First-principles data

crystal, space group, case, method, remark, result
SrCa2PbTe4, P2/m, "Bi-for-Te substitution (next to 3 Ca, 1 Pb and 2 Sr), site fraction 1/16", GGA-PBEsol, doubtful, total spin moment per cell 0.146 μ_B; largest local spin magnetic moment μ_spin 0.041 μ_B
K2ScTlI6, R3, "Ba-for-K substitution (site 1 of 2), site fraction 1/8", r2SCAN+D3(BJ)-ATM, -, total spin moment per cell 1 μ_B; largest local spin magnetic moment μ_spin 0.258 μ_B
ordered BaSe0.25Te0.75, Cmmm, "Sb-for-Se substitution, site fraction 1/4", MVS, -, total spin moment per cell 0.998 μ_B; largest local spin magnetic moment μ_spin 0.303 μ_B
chalcopyrite copper aluminum selenide, I-42d, "Pd-for-Cu substitution, site fraction 1/16", r²SCAN, -, total spin moment per cell 1 μ_B; largest local spin magnetic moment μ_spin 0.473 μ_B
Mo2S3Te, Pmm2, "Bi substituting for Mo (site 4 of 4), 1 in 8", rVV10, doubtful, total spin moment per cell 0.426 μ_B; largest local spin magnetic moment μ_spin 0.077 μ_B
ordered Cs0.5K0.5CdSb, P-3m1, "neutral Sb monovacancy, 24 atoms/cell", GGA-PBEsol, doubtful, total spin moment per cell 0.333 μ_B; largest local spin magnetic moment μ_spin 0.023 μ_B
Al3B5N5P3, Cm, "neutral Al vacancy (site 3 of 3), 32-atom cell", HSE06+D3(BJ), doubtful, total spin moment per cell 0.500 μ_B; largest local spin magnetic moment μ_spin 0.203 μ_B
rutile-type ruthenia, -, "Mn-for-Ru substitution, site fraction 1/8", GGA-PBEsol, doubtful, total spin moment per cell 1.479 μ_B